{"formula": "β-N4Si3", "case": "N vacancy complexed with substitutional Hf on the Si site, charge 0, spin 1/2, on the N site with 3 Si at a mean 1.73 Å, about Cs symmetry, nucleus: Hf with 4 N at 2.01 to 2.74 Å, part of the defect and with the most spin", "xc": "PBEsol on HSE06 geometries", "remark": "hardly checked against measurements for such a metal; the orbital term is left out, and may be large; the isotropic part lacks core polarization", "isotropic hyperfine coupling constant of ¹⁷⁷Hf [MHz]": -4.36, "¹⁷⁷Hf anisotropic hyperfine parameter b (A∥ = a + 2b) [MHz]": 12.1}
{"formula": "HfZrO4", "sg": "Pc", "case": "C on O's site next to La on Zr's site, polar orthorhombic phase, Hf and Zr in alternate (001) planes, charge 0, spin 1/2, on the O site with 1 Hf and 2 Zr at a mean 2.11 Å, about C1 symmetry, nucleus: O with 2 Zr at 2.00 to 2.20 Å and 1 Hf at 2.10 Å, 2.85 Å from the atom with the most spin", "xc": "DD-PBE0 on HSE06 geometries", "¹⁷O isotropic hyperfine coupling constant [MHz]": -9.33, "A_dip(¹⁷O) (A∥ = A_iso + 2A_dip) [MHz]": -3.36, "¹⁷O CQ [MHz]": 0.96, "∫(ρ↑ − ρ↓) dV over the atom's Voronoi cell [electrons]": 0.026}
{"formula": "SrTiO3 in the amorphous state", "case": "reaction Ti-O + NH3 → Ti-NH2 + H-O of one molecule with one Ti-O bond, attack on Ti in one TiO5 unit, breaking a representative 1.83 Å bond to O with 2 Ti and 2 Sr neighbors at 90°, 94° and 129° to that bond", "xc": "r²SCAN on r²SCAN+rVV10 geometries", "remark": "the same calculation in r2SCAN+rVV10 missed its lab check on reaction energies; a learned potential made the glass; other bonds change too; the search is unsure in glasses with a metal; the attacked bond doesn't fully break", "energy change on reaction, starting from the free gas and the gas-free glass (negative when favoured) [eV]": 1.34}
{"formula": "germanium vacancy close to the Ge(001)/Al2O3 interface", "case": "in Ge, 3.3 Å from interface 1 (upper Ge(001) face in contact with Al2O3), site coordinated by 4 Ge", "xc": "HISS", "remark": "one site in one model; shallow levels aren't counted; includes a wider rearrangement of the stack; the defect moves or rebonds away from this site; its rebonding leaves an atom further out short of a bond; a charge may be bound only by the small cell", "stable defect charge at EF − EV = 0, with EV that of Ge [e]": 0.00, "stable charge state with the Fermi level at the conduction band minimum of Ge [e]": -3}
{"formula": "In-Ga-Zn oxide (amorphous, 2:1:1 metal atomic ratio)", "case": "O atom (bonded to 1 In and 2 Ga; 2.60 Å from the defect) at an O vacancy with one H 3.7 Å away (charge -1; as H on metal; the missing O was bonded to 1 In, 1 Ga and 1 Zn; the metals nearest to the vacant site are In at 2.2 Å, In at 2.6 Å, Ga at 3.3 Å, Zn at 3.6 Å and Ga at 3.8 Å)", "xc": "DFT-r2SCAN", "remark": "not checked against measurements; a learned potential made the glass; it may ionize in a larger cell; metals trap two of the electrons, and in HSE06 such forms are almost never as stable as charge +1; includes a lasting rearrangement of the glass; without the cell's charged background, about 0.2 eV higher per unit of positive charge; with the core hole its sign may differ", "initial-state contribution to the O 1s binding energy shift from the average over O atoms in the defect-free film [eV]": -0.37, "O 1s binding energy shift in the initial-state approximation, relative to the same atom without the defect [eV]": -0.67}
{"formula": "aqueous-phase reaction between HF and Zr(OH)3(OZrF2(OH)) producing ZrF3(OH) and Zr(OH)4", "case": "undissociated species, c = 1 mol/L, pure H2O as implicit solvent only", "xc": "PBE0-D3(BJ)/SMD//B3LYP-D4", "remark": "checked against only a few measurements; the continuum hydrates HF too weakly", "Gibbs free energy of reaction at 25 °C [kJ mol⁻¹]": -38.9}
{"formula": "rutile GeO2", "sg": "P4_2/mnm", "case": "substitutional Cd on the Ge site, N↑ − N↓ equivalent to 1 μB at q = -1 and 0 μB at q = -2", "xc": "DD-r²SCAN", "remark": "from an extrapolated curve; such barriers missed their lab check, and real ones can be far lower", "Eb,p (classical, CC diagram, q = -2 before capture) [eV]": 0.49}
{"formula": "oxygen vacancy in amorphous mixed In–Si oxide, metal ratio In:Si = 14:1", "xc": "DD-PBE0", "remark": "a learned potential made the glass; leaves out levels buried in the valence band; some of its traps are shallow in r2SCAN, and may ionise in a larger cell", "site-to-site standard deviation of the filled Kohn-Sham defect level, q = 0 [eV]": 0.48}
{"formula": "monoclinic O2Zr", "sg": "P2_1/c", "case": "substitutional Mn on the Zr site, charge +2, spin 1/2, about C1 symmetry, nucleus: O with 1 Mn at 2.00 Å and 3 Zr at 2.21 to 2.64 Å, 2.0 Å from the atom with the most spin", "xc": "r²SCAN on HSE06 geometries", "remark": "the ground state is unsure; may be spin-contaminated", "¹⁷O CQ [MHz]": -2.88, "∫(ρ↑ − ρ↓) dV over the atom's Voronoi cell [electrons]": -0.074}
{"formula": "LaAlO3 in the amorphous state", "case": "one H2O molecule, lowest-energy solute site in one amorphous cell, centred 2.28 Å from the nearest atom of the solute-free host, minimum solute–host separation r(H–O) = 1.51 Å", "xc": "rev-vdW-DF2 on r²SCAN+rVV10 geometries", "remark": "not checked against measurements; a learned potential made the glass; for the intact gas, which may also react with the glass; a structure isn't fully relaxed", "dissolution energy (referenced to the free gas, negative if favorable) [eV]": -1.00}
{"formula": "reaction Al(N(CH3)2)3* → Al(N(CH3)2)2* + N(CH3)2* on Al/Sc-terminated Al3Sc(111) precovered with 15.3 Al per nm²", "case": "2.03 nm² surface supercell", "xc": "RPBE//rev-vdW-DF2", "remark": "the surface itself rearranges; the layer rearranges into a higher form than its reference, and a lower one may exist", "energy barrier for the surface reaction from the adsorbed initial state [eV]": 0.77, "transition-state energy referenced to the vapour-phase reactant [eV]": -0.23, "coverage-induced shift of the transition-state energy from its clean-surface value, both relative to the gas phase [eV]": -0.48}
{"formula": "polar Pca2₁ Hf0.5Zr0.5O2 containing Sr on 6.25% of cation sites together with compensating O-site vacancies on 3.12% of O sites", "case": "epitaxially strained to the (001) plane of the polar phase at +2% biaxial strain, in its own lowest-energy orientation, single Hf15Zr15Sr2O62 SQS", "xc": "HSE06 on r²SCAN+rVV10 geometries", "remark": "not checked against measurements", "HOMO energy relative to the polar Pca2_1 film, anion-aligned [eV]": -0.03, "E_CBM − E_CBM(polar Pca21 film), aligned at the anions [eV]": 0.08}
{"formula": "H_i in a-In-W-O (In:W = 14:1)", "xc": "DD-PBE0", "remark": "a learned potential made the glass; the activation energy is too high, to judge by measurements on In-Ga-Zn oxides", "standard deviation over samples of the barrier to long-range migration out of the deepest site, charge state +1 [eV]": 0.17}
{"formula": "wurtzite GaN", "case": "substitutional Cd on the Ga site complexed with substitutional B on the Ga site, charge 0, spin 1/2, about C1 symmetry, nucleus: Ga with 4 N at 1.91 to 2.04 Å, 2.04 Å from the atom with the most spin", "xc": "DD-PBE0 on HSE06 geometries", "remark": "the isotropic part lacks core polarization", "A_iso(⁶⁹Ga) [MHz]": -74.1, "⁶⁹Ga anisotropic hyperfine parameter b (A∥ = a + 2b) [MHz]": -1.61}
{"formula": "one Sn atom on free-standing monolayer 1H-MoTe2 with one Mo vacancy", "xc": "rev-vdW-DF2 on r²SCAN+rVV10 geometries", "remark": "not checked against measurements; leaving the opening costs more", "energy barrier for passing through the monolayer from its lowest-energy site [eV]": 1.82}
{"formula": "amorphous indium gallium oxide with an atomic In:Ga ratio of 1:5", "case": "O atom (of a hydroxyl; neighbours Ga at 1.93 Å (which has 4 O), Ga at 2.03 Å (5 O), In at 2.46 Å (6 O); H at 0.997 Å; 1.0 Å from the defect) at interstitial H (charge +1; as a hydroxyl; nearest metals Ga at 2.5 Å, In at 2.6 Å, Ga at 2.6 Å, Ga at 2.7 Å and In at 2.8 Å)", "xc": "HSE06 on r²SCAN geometries", "remark": "such values missed their lab check; a learned potential made the glass", "¹⁷O C_Q [MHz]": -4.86, "quadrupolar asymmetry parameter ηQ": 0.63}